Computed values

- Ge3La2Pd2Si [Amm2]: rev-vdW-DF2 (remark: doubtful: it includes the strain energy of another functional's geometry) energy of mixing from LaPdGe2 and LaPdSi2 in the Cmcm structure 15.92 meV/atom
- GeLa2Pd2Si3 [Amm2]: SCAN+rVV10 (remark: doubtful: it includes the strain energy of another functional's geometry) energy of mixing from LaPdGe2 and LaPdSi2 in the Cmcm structure -10.60 meV/atom